First-principles data

Calculations on a (01-18)-oriented surface of Ge3As2Se6 [R-3m] (Se termination above As) with r2SCAN+rVV10 yield a vertical relaxation of surface selenium (negative towards the centre of the slab) of -0.25 Å. Calculations on a (10-1)-oriented surface of SrRhF6 [P-1] (F termination above F, F and SrRh) with DFT (r2SCAN) yield a vertical relaxation of surface fluorine (negative towards the centre of the slab) of 0.03 Å. Calculations on a (112)-oriented surface of CaGa2Al2 [I4/mmm] (Ga termination above CaAl2) with DFT (r2SCAN) yield a vertical relaxation of surface gallium (negative towards the centre of the slab) of -0.05 Å. Calculations on the (10-1) surface of YCo3O6 [C2/m] (ending in 3 O over YCo3) with r2SCAN+U yield a vertical relaxation of surface oxygen (negative towards the centre of the slab) of -0.01 Å. With r2SCAN+U, we obtain for the (10-11) surface of alpha-Fe2O3 [R-3c] (ending in O over Fe) a vertical relaxation of surface oxygen (negative towards the centre of the slab) of 0.02 Å. Calculations on the (100) surface of Sc2SbTe [P4/mmm] (ending in half a plane of ScSb over ScTe) with r2SCAN+rVV10 yield a vertical relaxation of surface scandium (negative towards the centre of the slab) of -0.39 Å and a vertical relaxation of surface antimony (negative towards the centre of the slab) of 0.10 Å. With DFT (r2SCAN), we obtain for a (111)-oriented surface of Sr2SiO4 (strontium orthosilicate) [Fddd] (Sr termination above O) a vertical relaxation of surface strontium (negative towards the centre of the slab) of -0.12 Å. With DFT (r2SCAN), we obtain for the (10-10) surface of Ti6Sn2P [P-62m] (ending in Ti over Sn) a vertical relaxation of surface titanium (negative towards the centre of the slab) of -0.20 Å. Calculations on a (131)-oriented surface of Fe2Ni [Cmcm] (Fe2Ni termination above Fe2Ni) with DFT (r2SCAN) yield a vertical relaxation of surface nickel (negative towards the centre of the slab) of -0.16 Å. Calculations on a (001)-oriented surface of Mg3Ag4 [I4/mmm] (Ag termination above Mg) with DFT (r2SCAN) yield a vertical relaxation of surface silver (negative towards the centre of the slab) of -0.03 Å. With r2SCAN+U, we obtain for the (100) surface of FeVMoO7 [P-1] (ending in O over O and Fe) a vertical relaxation of surface oxygen (negative towards the centre of the slab) of -0.06 Å. With DFT (r2SCAN), we obtain for a (010)-oriented surface of PtGe2 (platinum digermanide) [Pnnm] (Ge termination above Pt) a vertical relaxation of surface germanium (negative towards the centre of the slab) of -0.10 Å. Calculations on a (111)-oriented surface of MnCu3 [Pm-3m] (MnCu3 termination above MnCu3) with DFT (r2SCAN) yield a vertical relaxation of surface copper (negative towards the centre of the slab) of -0.09 Å and a vertical relaxation of surface manganese (negative towards the centre of the slab) of 0.10 Å. Calculations on a (10-13)-oriented surface of Ba3OS2 [P-3m1] (a half-occupied layer of O termination above Ba) with r2SCAN+rVV10 yield a vertical relaxation of surface oxygen (negative towards the centre of the slab) of -0.51 Å. Calculations on a (101)-oriented surface of C10H4O4Pb [P-1] (O termination above O and C) with r2SCAN+rVV10 yield a vertical relaxation of surface oxygen (negative towards the centre of the slab) of -0.96 Å. With r2SCAN+rVV10, we obtain for the (001) surface of Ba3Se4I2 [C2/c] (ending in half a plane of Se over I) a vertical relaxation of surface selenium (negative towards the centre of the slab) of -0.49 Å. Calculations on a (103)-oriented surface of LaPd5Si2 [Immm] (Si termination above 2 Pd) with DFT (r2SCAN) yield a vertical relaxation of surface silicon (negative towards the centre of the slab) of -0.09 Å. Calculations on a (10-10)-oriented surface of Au2InGa2 [P6_3/mmc] (a half-occupied layer of In termination above AuGa) with DFT (r2SCAN) yield a vertical relaxation of surface indium (negative towards the centre of the slab) of -0.32 Å. Calculations on a (011)-oriented surface of CaIrO3-type magnesium metagermanate (O termination above O and O) with DFT (r2SCAN) yield a vertical relaxation of surface oxygen (negative towards the centre of the slab) of -0.06 Å. With DFT (r2SCAN), we obtain for the (11-20) surface of La3AgSnS7 [P63] (ending in half a plane of Ag2Sn2S2 over 2 S) a vertical relaxation of surface silver (negative towards the centre of the slab) of -0.13 Å, a vertical relaxation of surface sulfur (negative towards the centre of the slab) of -0.22 Å and a vertical relaxation of surface tin (negative towards the centre of the slab) of -0.82 Å. Calculations on a (01-12)-oriented surface of Ba3In4O9 [R32] (a half-occupied layer of BaO termination above O) with DFT (r2SCAN) yield a vertical relaxation of surface barium (negative towards the centre of the slab) of -0.22 Å and a vertical relaxation of surface oxygen (negative towards the centre of the slab) of 0.06 Å. With DFT (r2SCAN), we obtain for a (001)-oriented surface of YCrO4F [C2/m] (O termination above Cr) a vertical relaxation of surface oxygen (negative towards the centre of the slab) of -0.05 Å. With DFT (r2SCAN), we obtain for a (010)-oriented surface of marcasite-type nickel diselenide (Se termination above Ni) a vertical relaxation of surface selenium (negative towards the centre of the slab) of -0.01 Å. Calculations on the (110) surface of CdGeN2 [Pna21] (ending in CdN over Cd) with DFT (r2SCAN) yield a vertical relaxation of surface cadmium (negative towards the centre of the slab) of 0.13 Å and a vertical relaxation of surface nitrogen (negative towards the centre of the slab) of 0.14 Å. With r2SCAN+rVV10, we obtain for a (100)-oriented surface of TiSe3 (titanium triselenide) [P2_1/m] (Se termination above Ti) a vertical relaxation of surface selenium (negative towards the centre of the slab) of 0.01 Å. Calculations on a (001)-oriented surface of Ca4Ni3C5 [C2/m] (Ca termination above C) with DFT (r2SCAN) yield a vertical relaxation of surface calcium (negative towards the centre of the slab) of -0.22 Å. With DFT (r2SCAN), we obtain for the (100) surface of Sc3Cu4Ge4 [Immm] (ending in Sc3Cu4Ge4 over Sc3Cu4Ge4) a vertical relaxation of surface scandium (negative towards the centre of the slab) of -0.13 Å and a vertical relaxation of surface copper (negative towards the centre of the slab) of -0.12 Å. Calculations on a (10-11)-oriented surface of CaIr2O6 [P-31m] (O termination above O and Ir) with DFT (r2SCAN) yield a vertical relaxation of surface oxygen (negative towards the centre of the slab) of -0.11 Å. Calculations on the (10-10) surface of La10Si8O3 [P6/mmm] (ending in half a plane of La2O2 over La) with DFT (r2SCAN) yield a vertical relaxation of surface lanthanum (negative towards the centre of the slab) of -0.04 Å and a vertical relaxation of surface oxygen (negative towards the centre of the slab) of -0.35 Å. Calculations on a (100)-oriented surface of Hf3O3N2 [Cmcm] (Hf3O3N2 termination above Hf3O3N2) with DFT (r2SCAN) yield a vertical relaxation of surface hafnium (negative towards the centre of the slab) of -0.11 Å and a vertical relaxation of surface nitrogen (negative towards the centre of the slab) of -0.01 Å. Calculations on a (100)-oriented surface of Heusler ScPd2In (a half-occupied layer of Pd termination above ScIn) with DFT (r2SCAN) yield a vertical relaxation of surface palladium (negative towards the centre of the slab) of -0.22 Å. With DFT (r2SCAN), we obtain for a (110)-oriented surface of YCuO3 [Pnma] (a half-occupied layer of O termination above a half-occupied layer of O and Y) a vertical relaxation of surface oxygen (negative towards the centre of the slab) of -0.21 Å.